Simulation summary

monoclinic BaLaAgS₃ (C2/m, No. 12), neutral barium on the lanthanum site (BaLa), pure-element reservoirs, 36-atom supercell by MS1 (remark: doubtful: it includes the strain energy of another functional's geometry) -> energy of formation 2.1 eV
monoclinic Ba₄PtPdBr₂ (P2/m, No. 10), neutral vacant platinum site (VPt), pure-element reservoirs, 32-atom supercell by r2SCAN+SOC (remark: doubtful: it includes the strain energy of another functional's geometry) -> energy of formation 1.9 eV